Computed values

DFT-PBEsol gives a 2D sheet of SnWS₄ (remark: doubtful: it includes the strain energy of another functional's geometry) a ΔH_f of -0.34 eV atom⁻¹.
DFT-PBE predicts that Y₂O₃ (P6/mmm) (initialized in the P-62m phase) has a ΔH_f of -3.40 eV atom⁻¹. As measured, Y2O3 (cubic, Ia-3) has a formation enthalpy of -1905 kJ/mol (298 K).
SevenNet-0 (machine-learned potential) gives ScAu₂FeO₄ (C2/m) ((001)-plane biaxial strain: +1%) a cell volume per atom of 13.8 Å^3/atom.
DFT (LDA) gives PbSnBr4 (R-3m) (remark: without LO-TO splitting) a top zone-centre optical mode of 169 cm⁻¹.
MACE-MPA-0 (machine-learned potential) predicts that CoPdSi₂ (P2₁/m) has a G_H of 67.92 GPa and a VRH-averaged elastic modulus E of 179.1 GPa.
rigid-ion Morse (force field) gives ordered Sr₀.₅Ca₀.₅TiO₃ (R3m) (remark: doubtful) a cell volume per atom of 11.7 Å^3/atom.
DFT (LDA) gives Co₃PdB₂ (Fmm2) (under uniaxial strain of +3% in the [001] direction) a magnetization M of 0.36 μB per atom.
PET-OMat-S (machine-learned potential) gives NiWO₄ (P2/c) (under uniaxial strain of +0.75% in the [001] direction) a strain energy per atom of 0.467 meV/atom and a longitudinal stress in uniaxial tension (+) or compression (−) of 1.747 GPa.
MACE-MPA-0+D3(BJ) (machine-learned potential) predicts that ordered Mg₀.₇₅Zn₀.₂₅Se (P3m1) has a ΔH_f of -1.10 eV atom⁻¹.
PBEsol+D3(BJ) predicts that ordered Mg₀.₂₅Zn₀.₇₅O (Pm) (remark: doubtful: it includes the strain energy of another functional's geometry) has an E − E(Pc ordering) of 0.139 meV/atom.
DFT-r2SCAN predicts that PtPd3Ge2Si2 (Pm) has a near-Fermi-level density of states (DOS, window half-width ≈ 0.2 eV) of 0.232 states/eV per atom.
r2SCAN+D3(BJ)-ATM gives a 2D sheet of GaSe (uniaxial strain of -3% in the sheet plane, transverse to the shortest primitive vector) an ionization energy of 6.10 eV.